Calculations on a Zn atom (bonded to 5 O; 2.71 Å from the defect) at interstitial H (charge +1; as a hydroxyl; nearest metals In at 2.5 Å, In at 2.6 Å, Ga at 2.6 Å, Zn at 2.7 Å and In at 2.7 Å) in amorphous In-Ga-Zn oxide (In:Ga:Zn = 2:1:3) with r2SCAN (remark: such values missed their lab check; a learned potential made the glass) yield a ⁶⁷Zn NQCC (C_Q) of -21.8 MHz and a quadrupolar asymmetry parameter η_Q of 0.49. With HSE06 ΔSCF on r2SCAN+rVV10 geometries, we obtain for an F atom (in CF2; bonded to C; one of 2 alike) of reacted CF2 (inserted into a surface Si-N bond) on amorphous Si2N2O with surface densities of 1.7 NH2, 3.4 OH and 3.4 NH per nm² (adsorbed at a surface density of 0.85 × 10¹⁴ per cm²) (remark: its lab check passed, but had no case like this; one small patch, and a learned potential made the glass; the surface is metastable, as it has a lower form; other products may be lower) a F 1s binding energy (referenced to the vacuum level of the adsorbate-free surface, calibrated to one measured line) of 691.14 eV.